Crystal	Symmetry	Functional	Result
MgCdZnS3	No. 160	HSE06	heat of formation -1.09 eV atom⁻¹
WCo4Al3	No. 139	PBEsol+SOC	total magnetic moment per atom 0.36 Bohr magnetons per atom
GaAl2N2Sb	No. 4	r2SCAN	average distance from the Sb site to its 4 nearest neighbors 2.649 Å
Pb2SnI6	No. 12	HSE06	calculated E_g^dir 2.641 eV